Relaxed structures from a DFT study of the etch step (*Ge)2GeF2 + H2O(g) → (*Ge)GeF2(OH) + *GeH (H2O breaking the Ge-Ge back bond; once the site has reacted with 1 F2) on Ge(100)-(2×1), with one F on each dimer atom

They can include metastable forms, forms that only their symmetry keeps from distorting, and reference structures, such as a clean host or a free molecule. Many lattices were held, and may come from another functional. Learned potentials proposed many of the starting structures, and made any amorphous part.

A slab (10 F, 56 Ge, 18 H and 1 O atoms), relaxed in r2SCAN+rVV10 with the first 32 atoms held:
85
Lattice="11.3135 0 0 0 11.3135 0 0 0 25" pbc="T T F"
H 3.677 0.849 6.007
H 9.331 0.846 6
H 4.808 1.98 6.007
H 10.467 1.982 6
H 0.846 3.674 6
H 6.505 3.677 6.007
H 1.982 4.811 6
H 7.637 4.808 6.007
H 3.674 6.503 6
H 9.334 6.505 6.007
H 4.811 7.639 6
H 10.465 7.637 6.007
H 0.849 9.334 6.007
H 6.503 9.331 6
H 1.98 10.465 6.007
H 7.639 10.467 6
Ge 2.828 0 6.937
Ge 8.485 0 6.937
Ge 0 2.828 6.937
Ge 5.657 2.828 6.937
Ge 2.828 5.657 6.937
Ge 8.485 5.657 6.937
Ge 0 8.485 6.937
Ge 5.657 8.485 6.937
Ge 1.414 1.414 8.352
Ge 7.071 1.414 8.352
Ge 4.243 4.243 8.352
Ge 9.899 4.243 8.352
Ge 1.414 7.071 8.352
Ge 7.071 7.071 8.352
Ge 4.243 9.899 8.352
Ge 9.899 9.899 8.352
Ge 5.672 11.295 9.746
Ge 11.301 0.017 9.764
Ge 2.814 2.846 9.758
Ge 8.517 2.806 9.758
Ge 5.639 5.682 9.765
Ge 11.303 5.654 9.785
Ge 2.851 8.47 9.767
Ge 8.469 8.488 9.766
Ge 4.23 1.385 11.097
Ge 7.054 4.216 11.095
Ge 1.412 9.894 11.115
Ge 9.918 1.424 11.246
Ge 1.441 4.272 11.22
Ge 9.836 7.048 11.184
Ge 7.076 9.905 11.207
Ge 4.262 7.092 11.254
Ge 5.654 2.792 12.458
Ge 11.308 8.483 12.498
Ge 2.833 11.301 12.513
Ge 8.405 5.575 12.586
Ge 0.053 2.849 12.666
Ge 2.853 5.667 12.69
Ge 5.681 8.533 12.694
Ge 8.493 11.296 12.659
Ge 1.518 1.414 14.034
Ge 6.999 1.41 13.976
Ge 4.322 4.172 13.952
Ge 9.934 4.308 14.027
Ge 1.394 7.14 14.015
Ge 10.008 9.917 14.024
Ge 7.156 7.117 14.065
Ge 4.214 9.967 14.073
H 5.456 4.889 14.68
Ge 9.088 8.039 15.248
Ge 5.14 0.545 15.311
Ge 3.397 2.364 15.277
Ge 8.402 2.908 15.276
Ge 10.832 6.22 15.267
Ge 2.298 9.035 15.254
Ge 0.562 10.86 15.274
O 4.073 6.467 15.979
Ge 5.776 6.943 16.069
F 7.345 3.993 16.152
F 5.669 8.679 16.325
F 9.254 1.997 16.48
H 3.582 6.908 16.697
F 5.608 0.226 16.949
F 2.928 2.824 16.886
F 11.27 5.771 16.89
F 8.618 8.389 16.885
F 2.598 8.578 16.928
F 0.155 11.213 16.924
F 6.436 6.327 17.524

A slab (10 F, 56 Ge, 18 H and 1 O atoms), relaxed in r2SCAN+rVV10 with the first 32 atoms held:
85
Lattice="11.3135 0 0 0 11.3135 0 0 0 25" pbc="T T F"
H 3.677 0.849 6.007
H 9.331 0.846 6
H 4.808 1.98 6.007
H 10.467 1.982 6
H 0.846 3.674 6
H 6.505 3.677 6.007
H 1.982 4.811 6
H 7.637 4.808 6.007
H 3.674 6.503 6
H 9.334 6.505 6.007
H 4.811 7.639 6
H 10.465 7.637 6.007
H 0.849 9.334 6.007
H 6.503 9.331 6
H 1.98 10.465 6.007
H 7.639 10.467 6
Ge 2.828 0 6.937
Ge 8.485 0 6.937
Ge 0 2.828 6.937
Ge 5.657 2.828 6.937
Ge 2.828 5.657 6.937
Ge 8.485 5.657 6.937
Ge 0 8.485 6.937
Ge 5.657 8.485 6.937
Ge 1.414 1.414 8.352
Ge 7.071 1.414 8.352
Ge 4.243 4.243 8.352
Ge 9.899 4.243 8.352
Ge 1.414 7.071 8.352
Ge 7.071 7.071 8.352
Ge 4.243 9.899 8.352
Ge 9.899 9.899 8.352
Ge 5.67 0 9.758
Ge 11.293 0.02 9.77
Ge 2.828 2.837 9.766
Ge 8.511 2.8 9.77
Ge 0.009 5.64 9.756
Ge 5.635 5.676 9.765
Ge 2.842 8.469 9.768
Ge 8.474 8.489 9.762
Ge 4.267 1.429 11.147
Ge 7.063 4.231 11.106
Ge 9.896 7.056 11.131
Ge 1.408 9.898 11.119
Ge 1.406 4.232 11.209
Ge 4.229 7.063 11.25
Ge 7.081 9.916 11.202
Ge 9.901 1.411 11.27
Ge 2.834 0.003 12.498
Ge 8.463 5.622 12.51
Ge 0.006 8.465 12.507
Ge 5.671 2.872 12.558
Ge 5.657 8.529 12.64
Ge 0.025 2.841 12.698
Ge 2.781 5.643 12.677
Ge 8.468 11.294 12.7
Ge 1.473 1.352 14.041
Ge 6.988 1.426 14.047
Ge 4.188 4.175 14.043
Ge 9.875 4.314 14.037
Ge 7.153 7.109 13.952
Ge 9.966 9.848 14.029
Ge 4.188 9.938 14.025
Ge 1.365 7.1 14.059
Ge 5.783 5.572 15.211
Ge 5.121 0.487 15.302
F 9.925 1.394 15.258
Ge 3.34 2.273 15.322
Ge 8.652 2.655 15.341
Ge 10.776 6.197 15.288
Ge 9.004 7.988 15.281
Ge 2.308 8.991 15.262
Ge 0.53 10.783 15.282
F 6.941 4.423 15.909
O 2.575 5.576 16.2
F 5.159 6.366 16.636
H 3.214 6.083 16.725
H 1.877 5.328 16.823
F 5.58 0.042 16.919
F 11.186 5.691 16.92
F 8.492 8.396 16.892
F 2.789 8.523 16.877
F 2.901 2.66 16.962
F 0.206 11.104 16.958
F 8.572 2.752 17.055

A slab (10 F, 56 Ge, 18 H and 1 O atoms), relaxed in r2SCAN+rVV10 with the first 32 atoms held:
85
Lattice="11.3135 0 0 0 11.3135 0 0 0 25" pbc="T T F"
H 3.677 0.849 6.007
H 9.331 0.846 6
H 4.808 1.98 6.007
H 10.467 1.982 6
H 0.846 3.674 6
H 6.505 3.677 6.007
H 1.982 4.811 6
H 7.637 4.808 6.007
H 3.674 6.503 6
H 9.334 6.505 6.007
H 4.811 7.639 6
H 10.465 7.637 6.007
H 0.849 9.334 6.007
H 6.503 9.331 6
H 1.98 10.465 6.007
H 7.639 10.467 6
Ge 2.828 0 6.937
Ge 8.485 0 6.937
Ge 0 2.828 6.937
Ge 5.657 2.828 6.937
Ge 2.828 5.657 6.937
Ge 8.485 5.657 6.937
Ge 0 8.485 6.937
Ge 5.657 8.485 6.937
Ge 1.414 1.414 8.352
Ge 7.071 1.414 8.352
Ge 4.243 4.243 8.352
Ge 9.899 4.243 8.352
Ge 1.414 7.071 8.352
Ge 7.071 7.071 8.352
Ge 4.243 9.899 8.352
Ge 9.899 9.899 8.352
Ge 11.294 0.02 9.77
Ge 2.83 2.835 9.764
Ge 8.509 2.806 9.77
Ge 11.311 5.644 9.754
Ge 5.638 5.678 9.766
Ge 2.848 8.469 9.765
Ge 8.475 8.487 9.765
Ge 5.675 11.302 9.765
Ge 4.272 1.429 11.145
Ge 7.071 4.242 11.114
Ge 9.886 7.054 11.144
Ge 1.414 9.898 11.114
Ge 1.39 4.226 11.19
Ge 4.241 7.073 11.248
Ge 7.077 9.892 11.219
Ge 9.897 1.414 11.263
Ge 2.836 0.005 12.496
Ge 8.453 5.632 12.546
Ge 11.309 8.484 12.5
Ge 5.682 2.871 12.552
Ge 2.758 5.659 12.627
Ge 0.018 2.843 12.694
Ge 5.671 8.499 12.689
Ge 8.468 11.292 12.688
Ge 1.465 1.354 14.034
Ge 7.002 1.422 14.049
Ge 4.176 4.208 13.971
Ge 9.891 4.326 14.046
Ge 1.362 7.119 14.024
Ge 9.96 9.86 14.03
Ge 4.197 9.952 14.028
Ge 7.149 7.073 14.054
Ge 2.315 9 15.248
Ge 5.111 0.523 15.296
Ge 3.333 2.315 15.272
Ge 8.66 2.665 15.333
Ge 5.753 5.5 15.283
Ge 10.804 6.205 15.308
Ge 9.045 7.99 15.294
Ge 0.534 10.783 15.273
F 9.927 1.407 15.366
F 6.664 4.04 15.767
F 5.104 6.107 16.762
F 5.558 0.099 16.924
F 2.917 2.793 16.893
F 11.299 5.766 16.918
F 2.771 8.546 16.866
F 8.622 8.492 16.916
F 8.599 2.942 17.048
O 8.231 5.806 16.971
F 0.224 11.088 16.955
H 8.291 4.915 17.348
H 8.305 6.426 17.707

A slab (10 F, 56 Ge, 18 H and 1 O atoms), relaxed in r2SCAN+rVV10 with the first 32 atoms held:
85
Lattice="11.3135 0 0 0 11.3135 0 0 0 25" pbc="T T F"
H 3.677 0.849 6.007
H 9.331 0.846 6
H 4.808 1.98 6.007
H 10.467 1.982 6
H 0.846 3.674 6
H 6.505 3.677 6.007
H 1.982 4.811 6
H 7.637 4.808 6.007
H 3.674 6.503 6
H 9.334 6.505 6.007
H 4.811 7.639 6
H 10.465 7.637 6.007
H 0.849 9.334 6.007
H 6.503 9.331 6
H 1.98 10.465 6.007
H 7.639 10.467 6
Ge 2.828 0 6.937
Ge 8.485 0 6.937
Ge 0 2.828 6.937
Ge 5.657 2.828 6.937
Ge 2.828 5.657 6.937
Ge 8.485 5.657 6.937
Ge 0 8.485 6.937
Ge 5.657 8.485 6.937
Ge 1.414 1.414 8.352
Ge 7.071 1.414 8.352
Ge 4.243 4.243 8.352
Ge 9.899 4.243 8.352
Ge 1.414 7.071 8.352
Ge 7.071 7.071 8.352
Ge 4.243 9.899 8.352
Ge 9.899 9.899 8.352
Ge 5.668 0.003 9.753
Ge 11.292 0.019 9.769
Ge 2.826 2.84 9.764
Ge 8.507 2.805 9.768
Ge 0.01 5.639 9.764
Ge 5.636 5.677 9.766
Ge 2.843 8.466 9.764
Ge 8.478 8.484 9.764
Ge 4.258 1.427 11.143
Ge 7.071 4.242 11.111
Ge 9.884 7.041 11.145
Ge 1.413 9.898 11.113
Ge 1.422 4.238 11.217
Ge 4.24 7.074 11.248
Ge 7.084 9.923 11.189
Ge 9.899 1.417 11.262
Ge 2.829 0.003 12.499
Ge 5.682 2.86 12.542
Ge 11.308 8.476 12.494
Ge 8.443 5.629 12.55
Ge 5.654 8.555 12.629
Ge 0.024 2.845 12.685
Ge 2.814 5.644 12.688
Ge 8.469 11.294 12.69
Ge 1.453 1.353 14.027
Ge 6.985 1.42 14.041
Ge 4.241 4.165 14.049
Ge 9.894 4.31 14.047
Ge 1.359 7.115 14.03
Ge 7.105 7.134 13.968
Ge 9.958 9.849 14.028
Ge 4.193 9.952 14.026
Ge 2.308 9.001 15.246
Ge 5.106 0.513 15.307
Ge 3.323 2.273 15.289
Ge 8.652 2.646 15.32
Ge 5.818 5.555 15.282
Ge 10.786 6.203 15.297
Ge 8.994 7.984 15.265
Ge 0.526 10.782 15.271
F 9.903 1.372 15.352
F 7.281 4.641 15.755
F 5.224 6.198 16.769
F 5.541 0.016 16.918
F 2.821 2.703 16.909
F 11.214 5.755 16.923
F 8.511 8.41 16.882
F 2.757 8.553 16.868
F 8.376 2.706 17.037
O 5.516 3.079 16.963
F 0.224 11.093 16.953
H 6.41 3.018 17.331
H 4.904 3.014 17.707

A slab (10 F, 56 Ge, 18 H and 1 O atoms), relaxed in r2SCAN+rVV10 with the first 32 atoms held:
85
Lattice="11.3135 0 0 0 11.3135 0 0 0 25" pbc="T T F"
H 3.677 0.849 6.007
H 9.331 0.846 6
H 4.808 1.98 6.007
H 10.467 1.982 6
H 0.846 3.674 6
H 6.505 3.677 6.007
H 1.982 4.811 6
H 7.637 4.808 6.007
H 3.674 6.503 6
H 9.334 6.505 6.007
H 4.811 7.639 6
H 10.465 7.637 6.007
H 0.849 9.334 6.007
H 6.503 9.331 6
H 1.98 10.465 6.007
H 7.639 10.467 6
Ge 2.828 0 6.937
Ge 8.485 0 6.937
Ge 0 2.828 6.937
Ge 5.657 2.828 6.937
Ge 2.828 5.657 6.937
Ge 8.485 5.657 6.937
Ge 0 8.485 6.937
Ge 5.657 8.485 6.937
Ge 1.414 1.414 8.352
Ge 7.071 1.414 8.352
Ge 4.243 4.243 8.352
Ge 9.899 4.243 8.352
Ge 1.414 7.071 8.352
Ge 7.071 7.071 8.352
Ge 4.243 9.899 8.352
Ge 9.899 9.899 8.352
Ge 5.665 0.001 9.764
Ge 11.3 0.013 9.763
Ge 2.822 2.845 9.757
Ge 8.507 2.806 9.765
Ge 0.005 5.646 9.762
Ge 5.633 5.68 9.769
Ge 2.85 8.462 9.772
Ge 8.467 8.494 9.753
Ge 4.253 1.442 11.14
Ge 7.07 4.241 11.107
Ge 9.882 7.067 11.127
Ge 1.415 9.896 11.117
Ge 9.906 1.41 11.247
Ge 1.43 4.253 11.208
Ge 7.061 9.889 11.201
Ge 4.242 7.068 11.27
Ge 2.834 0.006 12.498
Ge 5.672 2.873 12.542
Ge 8.466 5.632 12.518
Ge 11.308 8.476 12.5
Ge 0.049 2.832 12.659
Ge 2.808 5.64 12.705
Ge 5.683 8.499 12.693
Ge 8.482 11.267 12.654
Ge 1.465 1.356 14.035
Ge 6.991 1.379 13.975
Ge 9.935 4.32 13.982
Ge 7.158 7.043 14.034
Ge 1.353 7.111 14.038
Ge 9.949 9.848 14.031
Ge 4.184 9.941 14.03
Ge 4.247 4.177 14.075
Ge 8.391 2.918 15.204
F 4.346 7.223 15.215
Ge 5.125 0.493 15.291
Ge 3.342 2.278 15.298
Ge 5.487 5.843 15.345
Ge 10.794 6.193 15.304
Ge 9.017 7.973 15.29
Ge 2.293 8.995 15.257
Ge 0.517 10.789 15.275
F 7.244 4.041 15.96
O 2.661 5.464 16.342
F 9.183 2.139 16.532
H 2.788 6.279 16.85
F 5.602 0.071 16.911
F 2.859 2.703 16.93
F 8.554 8.405 16.91
F 2.592 8.515 16.916
F 0.096 11.217 16.908
H 2.424 4.788 16.992
F 11.102 5.719 16.952
F 5.619 5.807 17.059

A slab (10 F, 56 Ge, 18 H and 1 O atoms), relaxed in r2SCAN+rVV10 with the first 32 atoms held:
85
Lattice="11.3135 0 0 0 11.3135 0 0 0 25" pbc="T T F"
H 3.677 0.849 6.007
H 9.331 0.846 6
H 4.808 1.98 6.007
H 10.467 1.982 6
H 0.846 3.674 6
H 6.505 3.677 6.007
H 1.982 4.811 6
H 7.637 4.808 6.007
H 3.674 6.503 6
H 9.334 6.505 6.007
H 4.811 7.639 6
H 10.465 7.637 6.007
H 0.849 9.334 6.007
H 6.503 9.331 6
H 1.98 10.465 6.007
H 7.639 10.467 6
Ge 2.828 0 6.937
Ge 8.485 0 6.937
Ge 0 2.828 6.937
Ge 5.657 2.828 6.937
Ge 2.828 5.657 6.937
Ge 8.485 5.657 6.937
Ge 0 8.485 6.937
Ge 5.657 8.485 6.937
Ge 1.414 1.414 8.352
Ge 7.071 1.414 8.352
Ge 4.243 4.243 8.352
Ge 9.899 4.243 8.352
Ge 1.414 7.071 8.352
Ge 7.071 7.071 8.352
Ge 4.243 9.899 8.352
Ge 9.899 9.899 8.352
Ge 0.013 5.643 9.745
Ge 5.662 0.003 9.785
Ge 11.298 0.011 9.767
Ge 2.828 2.844 9.763
Ge 8.51 2.796 9.757
Ge 5.63 5.678 9.764
Ge 2.844 8.465 9.77
Ge 8.466 8.501 9.757
Ge 7.1 4.262 11.087
Ge 9.927 7.089 11.099
Ge 1.42 9.902 11.124
Ge 9.887 1.392 11.249
Ge 4.266 1.471 11.176
Ge 1.403 4.233 11.197
Ge 7.041 9.866 11.23
Ge 4.224 7.055 11.259
Ge 2.834 0.012 12.508
Ge 8.517 5.662 12.453
Ge 0.009 8.482 12.524
Ge 5.746 2.9 12.566
Ge 0.015 2.823 12.657
Ge 2.766 5.636 12.677
Ge 5.648 8.456 12.712
Ge 8.46 11.258 12.676
Ge 1.378 1.3 14.031
Ge 7.001 1.391 14.03
Ge 4.184 4.135 14.014
Ge 9.901 4.325 13.96
Ge 7.164 6.988 13.972
Ge 4.169 9.924 14.032
Ge 1.355 7.108 14.079
Ge 9.905 9.808 14.052
H 6.491 5.871 14.777
Ge 3.276 2.219 15.217
Ge 5.104 0.479 15.287
Ge 8.512 2.825 15.265
Ge 10.784 6.162 15.306
Ge 8.976 7.92 15.294
Ge 2.289 9.011 15.289
Ge 0.465 10.743 15.29
F 4.533 7.231 15.475
Ge 4.324 5.559 15.985
F 9.643 1.768 16.076
F 7.659 3.682 16.509
O 2.668 5.697 16.558
F 2.938 2.836 16.836
F 5.554 0.1 16.921
F 11.129 5.592 16.916
F 8.498 8.375 16.902
F 2.655 8.748 16.964
F 0.158 11.124 16.955
H 2.368 4.918 17.05
F 5.433 5.371 17.278

A slab (10 F, 56 Ge, 18 H and 1 O atoms), relaxed in r2SCAN+rVV10 with the first 32 atoms held:
85
Lattice="11.3135 0 0 0 11.3135 0 0 0 25" pbc="T T F"
H 3.677 0.849 6.007
H 9.331 0.846 6
H 4.808 1.98 6.007
H 10.467 1.982 6
H 0.846 3.674 6
H 6.505 3.677 6.007
H 1.982 4.811 6
H 7.637 4.808 6.007
H 3.674 6.503 6
H 9.334 6.505 6.007
H 4.811 7.639 6
H 10.465 7.637 6.007
H 0.849 9.334 6.007
H 6.503 9.331 6
H 1.98 10.465 6.007
H 7.639 10.467 6
Ge 2.828 0 6.937
Ge 8.485 0 6.937
Ge 0 2.828 6.937
Ge 5.657 2.828 6.937
Ge 2.828 5.657 6.937
Ge 8.485 5.657 6.937
Ge 0 8.485 6.937
Ge 5.657 8.485 6.937
Ge 1.414 1.414 8.352
Ge 7.071 1.414 8.352
Ge 4.243 4.243 8.352
Ge 9.899 4.243 8.352
Ge 1.414 7.071 8.352
Ge 7.071 7.071 8.352
Ge 4.243 9.899 8.352
Ge 9.899 9.899 8.352
Ge 0.014 5.64 9.745
Ge 5.661 0.004 9.784
Ge 11.3 0.012 9.767
Ge 2.827 2.842 9.766
Ge 8.51 2.797 9.758
Ge 5.631 5.678 9.763
Ge 2.845 8.465 9.77
Ge 8.467 8.5 9.758
Ge 7.099 4.261 11.089
Ge 9.927 7.085 11.097
Ge 1.423 9.904 11.124
Ge 9.894 1.4 11.248
Ge 4.267 1.469 11.18
Ge 1.4 4.232 11.202
Ge 7.044 9.869 11.227
Ge 4.222 7.053 11.256
Ge 2.835 0.013 12.514
Ge 8.52 5.657 12.456
Ge 0.009 8.482 12.514
Ge 5.738 2.908 12.569
Ge 0.017 2.821 12.674
Ge 2.764 5.636 12.678
Ge 5.645 8.458 12.702
Ge 8.468 11.267 12.666
Ge 1.391 1.303 14.048
Ge 7.003 1.391 14.02
Ge 4.173 4.136 14.023
Ge 9.906 4.333 13.983
Ge 7.166 7.002 13.957
Ge 9.917 9.822 14.036
Ge 4.178 9.922 14.032
Ge 1.353 7.112 14.07
H 6.501 5.886 14.773
Ge 3.291 2.216 15.241
Ge 5.111 0.481 15.274
Ge 8.467 2.862 15.273
Ge 10.778 6.19 15.316
Ge 8.974 7.945 15.27
Ge 2.302 8.998 15.287
Ge 0.479 10.733 15.287
F 4.54 7.238 15.447
Ge 4.406 5.556 15.988
F 9.497 1.892 16.283
F 7.482 3.798 16.398
F 2.723 5.64 16.427
F 5.58 0.117 16.908
F 3.046 2.752 16.883
F 11.087 5.694 16.948
F 8.484 8.388 16.879
F 0.116 11.13 16.937
F 2.65 8.698 16.959
H 6.107 4.831 17.332
O 5.349 5.426 17.433

A slab (10 F, 56 Ge, 18 H and 1 O atoms), relaxed in r2SCAN+rVV10 with the first 32 atoms held:
85
Lattice="11.3135 0 0 0 11.3135 0 0 0 25" pbc="T T F"
H 3.677 0.849 6.007
H 9.331 0.846 6
H 4.808 1.98 6.007
H 10.467 1.982 6
H 0.846 3.674 6
H 6.505 3.677 6.007
H 1.982 4.811 6
H 7.637 4.808 6.007
H 3.674 6.503 6
H 9.334 6.505 6.007
H 4.811 7.639 6
H 10.465 7.637 6.007
H 0.849 9.334 6.007
H 6.503 9.331 6
H 1.98 10.465 6.007
H 7.639 10.467 6
Ge 2.828 0 6.937
Ge 8.485 0 6.937
Ge 0 2.828 6.937
Ge 5.657 2.828 6.937
Ge 2.828 5.657 6.937
Ge 8.485 5.657 6.937
Ge 0 8.485 6.937
Ge 5.657 8.485 6.937
Ge 1.414 1.414 8.352
Ge 7.071 1.414 8.352
Ge 4.243 4.243 8.352
Ge 9.899 4.243 8.352
Ge 1.414 7.071 8.352
Ge 7.071 7.071 8.352
Ge 4.243 9.899 8.352
Ge 9.899 9.899 8.352
Ge 5.671 11.301 9.745
Ge 11.3 0.013 9.765
Ge 2.813 2.85 9.756
Ge 8.517 2.803 9.757
Ge 5.637 5.682 9.765
Ge 11.307 5.654 9.786
Ge 2.851 8.467 9.768
Ge 8.471 8.487 9.768
Ge 4.227 1.391 11.096
Ge 7.052 4.211 11.091
Ge 1.408 9.887 11.117
Ge 9.916 1.422 11.248
Ge 1.446 4.275 11.227
Ge 9.842 7.048 11.186
Ge 7.079 9.915 11.202
Ge 4.263 7.092 11.258
Ge 5.655 2.792 12.462
Ge 11.311 8.474 12.516
Ge 2.828 11.304 12.502
Ge 8.41 5.564 12.574
Ge 0.051 2.849 12.664
Ge 2.86 5.668 12.706
Ge 5.679 8.55 12.682
Ge 8.49 11.299 12.67
Ge 1.503 1.405 14.027
Ge 6.991 1.413 13.986
Ge 4.325 4.16 13.966
Ge 9.929 4.302 14.027
Ge 1.399 7.137 14.046
Ge 7.181 7.131 14.028
Ge 10.013 9.924 14.035
Ge 4.198 9.97 14.064
H 5.431 4.843 14.772
Ge 9.1 8.029 15.236
Ge 5.123 0.541 15.302
Ge 3.376 2.352 15.27
Ge 8.411 2.896 15.283
Ge 10.834 6.201 15.28
Ge 2.311 9.03 15.288
Ge 0.572 10.851 15.279
F 4.076 6.734 15.564
Ge 5.755 7.058 16
F 7.42 3.951 16.259
O 5.671 8.795 16.303
F 9.309 1.915 16.401
F 5.598 0.202 16.948
F 2.918 2.816 16.882
F 11.208 5.742 16.915
F 8.552 8.318 16.875
F 0.152 11.217 16.924
F 2.623 8.711 16.969
H 5.879 9.086 17.201
F 5.976 6.201 17.465

A slab (10 F, 56 Ge, 18 H and 1 O atoms), relaxed in r2SCAN+rVV10 with the first 32 atoms held:
85
Lattice="11.3135 0 0 0 11.3135 0 0 0 25" pbc="T T F"
H 3.677 0.848 6.007
H 9.331 0.846 6
H 4.808 1.98 6.007
H 10.467 1.982 6
H 0.846 3.674 6
H 6.505 3.677 6.007
H 1.982 4.811 6
H 7.637 4.808 6.007
H 3.674 6.503 6
H 9.334 6.505 6.007
H 4.811 7.639 6
H 10.465 7.637 6.007
H 0.848 9.334 6.007
H 6.503 9.331 6
H 1.98 10.465 6.007
H 7.639 10.467 6
Ge 2.828 0 6.937
Ge 8.485 0 6.937
Ge 0 2.828 6.937
Ge 5.657 2.828 6.937
Ge 2.828 5.657 6.937
Ge 8.485 5.657 6.937
Ge 0 8.485 6.937
Ge 5.657 8.485 6.937
Ge 1.414 1.414 8.352
Ge 7.071 1.414 8.352
Ge 4.243 4.243 8.352
Ge 9.899 4.243 8.352
Ge 1.414 7.071 8.352
Ge 7.071 7.071 8.352
Ge 4.243 9.899 8.352
Ge 9.899 9.899 8.352
Ge 5.672 11.297 9.746
Ge 11.301 0.017 9.768
Ge 2.813 2.846 9.756
Ge 8.517 2.805 9.761
Ge 5.639 5.681 9.765
Ge 11.309 5.651 9.789
Ge 2.85 8.468 9.769
Ge 8.471 8.483 9.765
Ge 4.225 1.384 11.097
Ge 7.054 4.217 11.096
Ge 1.411 9.893 11.12
Ge 1.445 4.265 11.231
Ge 9.837 7.045 11.185
Ge 7.082 9.908 11.199
Ge 9.917 1.426 11.254
Ge 4.263 7.091 11.256
Ge 5.646 2.795 12.452
Ge 11.303 8.48 12.505
Ge 2.824 11.308 12.521
Ge 8.397 5.582 12.588
Ge 0.044 2.857 12.682
Ge 2.862 5.664 12.703
Ge 5.677 8.547 12.683
Ge 8.489 11.295 12.664
Ge 6.977 1.405 13.962
Ge 4.326 4.158 13.971
Ge 9.912 4.318 14.04
Ge 1.389 7.131 14.02
Ge 10.004 9.916 14.033
Ge 1.502 1.413 14.053
Ge 7.151 7.138 14.056
Ge 4.207 9.966 14.071
H 5.475 4.833 14.73
Ge 2.288 9.033 15.246
Ge 5.134 0.538 15.316
Ge 3.385 2.354 15.295
Ge 8.491 2.782 15.26
Ge 10.829 6.219 15.287
Ge 9.083 8.041 15.258
Ge 0.553 10.854 15.29
F 9.584 1.634 16.005
O 4.062 6.444 15.97
Ge 5.766 6.915 16.052
F 5.666 8.628 16.406
F 7.654 3.583 16.55
H 3.567 6.916 16.666
F 5.639 0.205 16.94
F 2.928 2.825 16.905
F 11.269 5.773 16.91
F 8.6 8.397 16.891
F 2.605 8.564 16.915
F 0.215 11.139 16.966
F 6.471 6.191 17.438
